Task: estimate the r2SCAN, Reuss's bound at 300 K result for Co2Si (Pnma).
Answer: bulk modulus (Reuss bound) at 300 K calculated with r²SCAN 216.7 GPa

Task: estimate the r2SCAN, Reuss's bound at 300 K result for RbBa3TaO6 (rubidium barium tantalum oxide) (R-3c).
Answer: bulk modulus (Reuss bound) at 300 K calculated with r²SCAN 66.0 GPa